Calculated properties

In2AlGaSe4 (C2, No. 5) by GGA-PBEsol → ⟨dNN⟩ (Se site, 2-fold coordination) 2.424 Å